DFT results

Compound	Symmetry	Case	Method	Remark	Result
ordered In$_{0.25}$Ga$_{0.75}$	P4mm	point defect $\mathrm{Ge_{In}}$, 1/8 substitution	PET-OMat-S (machine-learned potential)	-	ΔE$_{sub}$ 0.2 eV
Ni$_{2}$Ir$_{5}$Fe$_{2}$	-	film with its surfaces parallel to the (001) planes, ≈11-Å-thick layer with the outermost Fe substituted by Ru, indices in the ordered crystal's lattice basis	rev-vdW-DF2	-	WF 5.5 eV
Ag3Te	C2/m	neutral Ag vacancy (site 2 of 3), 32-atom cell, Te-rich	r²SCAN	doubtful: it includes the strain energy of another functional's geometry	formation energy -0.5 eV
Al$_{8}$CuPt$_{2}$Ir	C222	neutral point defect $\mathrm{V_{Al}}$ (next to 11 Al, 1 Cu, 1 Ir and 2 Pt), 36 atoms/cell	r²SCAN	-	D(E) averaged from about 0.4 eV below to about 0.4 eV above E$_{F}$ 0.350 states/eV per atom
AuPd$_{3}$Mg$_{4}$	R-3m	neutral point defect $\mathrm{V_{Pd}}$ (site 2 of 2), 32 atoms/cell	GAM	-	D(E) averaged from about 0.4 eV below to about 0.4 eV above E$_{F}$ 0.371 states/eV per atom
wadsleyite (magnesium orthosilicate)	-	point defect $\mathrm{Ag_{Si}}$, 1/8 substitution	LDA	doubtful: it includes the strain energy of another functional's geometry	ΔE$_{sub}$ 12.0 eV
Co$_{2}$Fe$_{8}$Si	C2/m	(100) slab, 13.7 Å thick layer	HSE	-	net spin moment 2.4 μB/atom
lead(IV) sulfide	-	film with its surfaces parallel to the (010) planes, ~10 Å thick	LDA	-	IP 4.5 eV